DFT results

K2Na2HgAs2 (R-3m), (11-20) surface, 5.3 Å film by HISS → theoretical energy band gap 1.5 eV